Task: estimate the rev-vdW-DF2 result for HI* + * → H* + I* on Ru(0001), with * a surface site (remark: this method missed its lab check; the path may rise further; only an estimate, as no saddle converged).
Answer: transition-state energy relative to the adsorbed reactant 0.00 eV and ETS relative to the gas-phase reactant -0.78 eV

Task: estimate the rev-vdW-DF2 result for Mo(OH)Cl3* dissociation into MoCl3* and OH* on Mo(110) (remark: this method missed its lab check; the path may rise further; only an estimate, as no saddle converged; further bonds break past the saddle; the top lies below the separated reactants or products).
Answer: transition-state energy relative to the adsorbed reactant 0.24 eV